With DFT (r2SCAN), we obtain for Sc4Rh2CuZn [R-3m] a formation enthalpy of -0.70 eV atom⁻¹.

With DFT (PBEsol), we obtain for Ru4Rh [P-3m1] a V/N of 13.4 Å³/atom.

Calculations on the (110) surface of Zr3AlN [Cmcm] (film thickness 9.6 Å) with BEEF-vdW yield a DOS near E_F (about ±0.2 eV) of 0.900 states/eV per atom.

With DFT (r2SCAN), we obtain for the (110) surface of Pt3Ni [Pmmm] (film thickness 6.6 Å) an average nearest-neighbor distance ⟨d_NN⟩ of 2.674 Å, a film thickness measured between the outermost atomic centers of 4.568 Å and a shortest interatomic distance of 2.655 Å.